Simulation summary

gaseous MoO
functional: ωB97M(2)//PBE0-D3(BJ)
energy of the broken-symmetry triplet relative to the quintet: 20.6 kJ/mol
energy of the broken-symmetry singlet relative to the quintet: 52.6 kJ/mol

gaseous RuO
functional: PBE0-D3(BJ)
remark: spin-orbit coupling is treated only roughly
energy of the broken-symmetry triplet relative to the quintet: 54.4 kJ/mol
energy of the broken-symmetry singlet relative to the quintet: 76.8 kJ/mol